Computed values

Crystal	Space group	System	Theory	⁶⁹Ga quadrupole coupling constant [MHz]	Spin-up minus spin-down electron count in the atom's Voronoi cell [electrons]
wurtzite GaN	P63mc	As on N's site next to Be on Ga's site, charge 0, spin 1/2, about Cs symmetry, nucleus: Ga with 3 N at 1.92 to 1.94 Å and 1 As at 2.30 Å, 2.3 Å from the atom with the most spin, mean of 2 alike	PBEsol on HSE06 geometries	8.32	0.018